formula & space group & measured & theory & result \\
\hline
CuHg$_2$GaSe$_4$ & I-42m, no. 121 & - & r²SCAN+rVV10 & mean Bader charge (Cu) 0.44 e; mean Bader charge (Hg) 0.41 e; mean Bader charge (Ga) 1.06 e; mean Bader charge (Se) -0.58 e \\
Y$_2$Pd$_4$CuGa$_3$ & P-4m2, no. 115 & - & r2SCAN meta-GGA & width of hyperbolic range 0.00 eV; mean interband ε2 from 800 to 2500 nm 43 \\
BaMnF$_4$ (barium manganese fluoride) & I4$_1$/amd, no. 141 & BaMnF4 (Cmc21): Néel temperature = 26 K (single crystal, weak ferromagnetism from spin canting), Curie-Weiss temperature = -40 K & r²SCAN+U & Neel temperature 1.1 K; mean field temperature 1.5 K; Curie Weiss temperature -1.6 K; magnon bandwidth 0.16 meV; fastest magnon speed 0.080 km/s; slowest magnon speed 0.06 km/s \\
Ce$_2$NiN$_2$ & I4/mmm, no. 139 & - & r2SCAN meta-GGA & permittivity at 633 nm (ε1) 9.9; permittivity at 633 nm (ε2) 19 \\
ZnCN$_2$ (zinc cyanamide) & R-3m, no. 166 & - & r²SCAN shifted to the HSE06 gap & refractive index at long wavelengths 2.11; electronic permittivity 4.43; refractive index at 589 nm 2.16; birefringence at long wavelengths 0.811; birefringence at 589 nm 0.886; Abbe number 28 \\
LiTb$_2$CuO$_2$Se$_2$ & P-4m2, no. 115 & - & r²SCAN shifted to the HSE06 gap & refractive index at 589 nm (across c) 2.60; refractive index at 589 nm (along c) 2.47 \\
HfTiInC & P6$_3$mc, no. 186 & - & r2SCAN meta-GGA & permittivity at 633 nm (ε1) 6.3; permittivity at 633 nm (ε2) 20 \\
Ba$_3$In$_2$Sn$_7$ & R-3m, no. 166 & - & r2SCAN meta-GGA & absorption of a small sphere in water (400 to 700 nm) 16 μm²/μm³; absorption of a small sphere in water (700 to 1350 nm) 2.9 μm²/μm³ \\
RbV(SO$_4$)$_2$ & R-3, no. 148 & - & HSE06 hybrid DFT & calculated band gap 3.32 eV \\
RbLaP$_2$S$_6$ & P2$_1$/c, no. 14 & - & r²SCAN+rVV10 & nearest neighbours (P–S) 2.00 Å; nearest neighbours (La–S) 3.00 Å; nearest neighbours (Rb–S) 3.30 Å \\
Al2SeSBr2 & Cm & - & r²SCAN+rVV10 shifted to the HSE06 gap & onset of direct absorption at 1 per μm 4.70 eV; calculated onset above band gap 0.58 eV; onset of direct absorption at 10 per μm 5.36 eV; direct absorption at 589 nm 0.00 per μm; efficiency of an ideal solar cell 0.5 μm thick by direct absorption 0.0 % \\
YScPTe & R3m & - & r2SCAN meta-GGA & elastic constant (C11) 142 GPa; elastic constant (C12) 44.5 GPa; elastic constant (C13) 47.1 GPa; elastic constant (C33) 158 GPa; elastic constant (C44) 60.0 GPa; elastic constant (C14) -4.4 GPa \\